Computed values

Crystal	Space group	Functional	Density [g cm⁻³]	Signed distance to the hull of all other phases (positive above) [meV per atom]	Cohesive energy (E_coh) [eV atom⁻¹]	Fermi-level density of states [per eV per atom]
TiFe6Ga6	Immm	DFT (r2SCAN)	7.48	-6	4.04	0.42
ScCoGa3	Pnma	DFT (r2SCAN)	6.55	49	3.90	0.41
MnNi3Ge2	P63/mmc	DFT (r2SCAN)	8.41	29	4.43	0.56
Fe6SiB2	Immm	DFT (r2SCAN)	7.11	73	5.19	0.62